DFT results

When the reaction Hf(NMe2)4 → C8H23HfN4* + H* (by C-H scission; Hf(NMe2)4 = tetrakis(dimethylamido)hafnium) at a full inhibitor layer of 1,3-diisopropylimidazol-2-ylidene (bound by IiPr → C9H15N2* + ½ H2; 1.3 per nm²), less one molecule per cell, on clean (110) facet of W (slab cell with a surface area of 1.48 nm²) is calculated with r2SCAN+rVV10 (remark: an unconfirmed saddle), the q_Bader of the reacting W atom at the transition state is 0.19 e, the q_Bader of the reacting C atom at the transition state is 0.16 e and the q_Bader of the reacting H atom at the transition state is -0.14 e.